DFT results

compound, symmetry, theory, remark, magnetic moment per atom [μ_B/atom]
rhombohedral YBiTe3, R3m, r2SCAN+rVV10, -, 0.00
tetragonal ZrGeTe, P4/nmm, r²SCAN, -, 0.00
MgPdF4, I-4, r²SCAN, -, 0.00
orthorhombic MgGaF5, C222_1, r2SCAN+rVV10, -, 0.00
Li2Pd3PtH2, P4/mmm, GGA-PBEsol, -, 0.00
tetragonal GeP, I4mm, r²SCAN, -, 0.00
orthorhombic TmTl9, Cmmm, r²SCAN, 4f moments left out, 0.00
cubic perovskite BaNbO3, Pm-3m, r2SCAN+rVV10, -, 0.00